First-principles data

compound, system, method, remark, result
"In-Ga-Zn oxide (amorphous, 1:1:4 metal atomic ratio)", "Zn atom (bonded to 4 O; to 5 O without the defect; 2.70 Å from the defect) at interstitial H (charge -1; as a hydroxyl; nearest metals Zn at 2.3 Å, Zn at 2.7 Å, Zn at 2.7 Å, Ga at 2.8 Å and In at 2.8 Å)", r²SCAN, "such values missed their lab check; a learned potential made the glass; metals trap two of the electrons, and in HSE06 such forms are almost never as stable as charge +1; includes a lasting rearrangement of the glass", ⁶⁷Zn quadrupolar coupling constant C_Q 24.4 MHz; EFG tensor asymmetry 0.25
"In-Ga-Zn oxide (amorphous, 4:2:3 metal atomic ratio)", "Zn atom (bonded to 4 O; 3.87 Å from the defect) at an O vacancy holding one H (charge -1; as H on metal; the missing O was bonded to 2 In and 2 Zn; nearest metals In at 1.7 Å, In at 2.1 Å, Zn at 2.3 Å, Zn at 2.3 Å and In at 3.2 Å)", r²SCAN, "such values missed their lab check; a learned potential made the glass; metals trap two of the electrons, and in HSE06 such forms are almost never as stable as charge +1", ⁶⁷Zn quadrupolar coupling constant C_Q 22.7 MHz; EFG tensor asymmetry 0.60
amorphous InZnO_x (In/Zn = 1/3), "Zn atom (bonded to 4 O; 2.87 Å from the defect) (the lower in coupling of 2 such) at an O vacancy (charge +2; the missing O was bonded to 2 In and 2 Zn; nearest metals In at 2.4 Å, In at 2.5 Å, Zn at 2.5 Å, Zn at 2.9 Å and Zn at 2.9 Å)", LAK on r²SCAN geometries, such values missed their lab check; a learned potential made the glass, ⁶⁷Zn quadrupolar coupling constant C_Q -14.8 MHz
"In-Ga-Zn oxide (amorphous, 3:1:2 metal atomic ratio)", "Zn atom (bonded to 4 O; 3.56 Å from the defect) at an O vacancy (charge 0; the missing O was bonded to 1 In and 2 Zn; nearest metals Zn at 1.7 Å, Zn at 1.8 Å, In at 1.8 Å, In at 3.2 Å and Ga at 3.5 Å)", LAK on r²SCAN geometries, such values missed their lab check; a learned potential made the glass, ⁶⁷Zn quadrupolar coupling constant C_Q -31.2 MHz
amorphous In-Zn oxide (In:Zn = 1:5), "Zn atom (bonded to 4 O; 2.70 Å from the defect) at interstitial H (charge -1; as H on metal; nearest metals Zn at 1.6 Å, Zn at 1.6 Å, Zn at 2.6 Å, Zn at 2.7 Å and Zn at 2.9 Å)", LAK on r²SCAN geometries, such values missed their lab check; a learned potential made the glass; the structure isn't a minimum in HSE06; usually not the lowest form at this charge; includes a lasting rearrangement of the glass, ⁶⁷Zn quadrupolar coupling constant C_Q 10.8 MHz
amorphous In-Zn oxide (In:Zn = 2:1), "Zn atom (bonded to 4 O at 1.94 to 1.98 Å), defect-free, quenched sample 3", LAK on r²SCAN geometries, such values missed their lab check; a learned potential made the glass, ⁶⁷Zn quadrupolar coupling constant C_Q 18.5 MHz
amorphous GaZnO_x (Ga/Zn = 1/1), "Zn atom (bonded to 4 O; 3.57 Å from the defect) at interstitial H (charge +1; as a hydroxyl; nearest metals Ga at 2.4 Å, Zn at 2.6 Å, Ga at 3.2 Å, Zn at 3.4 Å and Zn at 3.6 Å)", r²SCAN, such values missed their lab check; a learned potential made the glass; includes a lasting rearrangement of the glass, ⁶⁷Zn quadrupolar coupling constant C_Q 21.6 MHz; EFG tensor asymmetry 0.56
"In-Ga-Zn oxide (amorphous, 5:1:6 metal atomic ratio)", "Zn atom (bonded to 4 O; 3.74 Å from the defect) at an O vacancy (charge 0; the missing O was bonded to 4 Zn; nearest metals Zn at 1.5 Å, Zn at 1.6 Å, Zn at 1.7 Å, Zn at 2.9 Å and Zn at 3.2 Å)", r²SCAN, such values missed their lab check; a learned potential made the glass, ⁶⁷Zn quadrupolar coupling constant C_Q 23.2 MHz; EFG tensor asymmetry 0.13